[DFT (PBEsol)] Y4AsPSe2 in P2/m, #10, neutral phosphorus-site vacancy, 32-atom supercell, elemental reference states: E_form = 4.07 eV
[r2SCAN+SOC] Ba2N2At in C2/c, #15 (remark: doubtful: it includes the strain energy of another functional's geometry): formation energy per atom = -1.06 eV atom⁻¹